Simulation summary

When the reaction H(surface) + HI(g) → I(surface) + H2(g) on 4H-SiC(0001) with a full H monolayer on the surface Si atoms, after 6.1 nm⁻² of the H have been replaced by I (in-plane supercell area: 0.98 nm2) is calculated with HSE06//r²SCAN+rVV10 (remark: r2SCAN+rVV10 missed its lab check on metals; on the hexagonally stacked one of this polytype's two terraces), the coverage-averaged reaction energy, 0 → this coverage is -0.12 eV and the interval-averaged reaction energy (coverage from 3.1/nm² to the current coverage) is 0.31 eV.